Computed values

CaCuOS [P4/nmm] | SevenNet-0 (machine-learned potential) | formation energy from the elements -1.12 eV atom⁻¹